First-principles data

Within BEEF-vdW, BaScAu(100) (P4/nmm, tetragonal) (14.5 Å film) (remark: doubtful: it includes the strain energy of another functional's geometry) is found to have a surface energy γ of 0.71 J m-2.
Within HSE06, PtCuAl(11-20) (P-3m1, trigonal) (4.2 Å film) (remark: doubtful: it includes the strain energy of another functional's geometry) is found to have a surface energy γ of 1.50 J m-2.
Within PBEsol, Co2Pd3(10-11) (R-3m, rhombohedral) (6.9 Å film) is found to have a surface energy γ of 2.10 J m-2.
Within HSE06, the (11-20) surface of Ir3Co (P-6m2) (4.0 Å film) (remark: doubtful: it includes the strain energy of another functional's geometry) is found to have a surface energy γ of 2.73 J m-2.
KAuTe2(100) (P4/mbm, tetragonal) (4.0 Å film) was studied in PET-OMAD-S (machine-learned potential), where its surface energy γ equals 0.15 J m-2.
Within PBEsol, TaRhAl2(110) (P4/mmm, tetragonal) (4.1 Å film) is found to have a surface energy γ of 2.06 J m-2.
The (100) surface of Ag2Al (C2/c) (10.6 Å film) was studied in BEEF-vdW (remark: doubtful: it includes the strain energy of another functional's geometry), where its surface energy γ equals 0.92 J m-2.
Cd3Se2Te(100) (Imm2, orthorhombic) (13.2 Å film) was studied in MACE-MPA-0 (machine-learned potential), where its surface energy γ equals 0.21 J m-2.
Within PET-OMat-S (machine-learned potential), the (100) surface of WAlO4 (Cmmm) (15.9 Å film) is found to have a surface energy γ of 2.37 J m-2.
Ta4AuC2As(11-20) (P-6m2, hexagonal) (4.8 Å film) was studied in HSE06 (remark: doubtful: it includes the strain energy of another functional's geometry), where its surface energy γ equals 2.51 J m-2.
Within HSE06, the (0001) surface of Ba2Sr7 (P-3m1) (12.3 Å film) (remark: doubtful: it includes the strain energy of another functional's geometry) is found to have a surface energy γ of 0.39 J m-2.
Pd2Au2AgCu2(001) (C2/m, monoclinic) (17.7 Å film) was studied in PBEsol, where its surface energy γ equals 1.59 J m-2.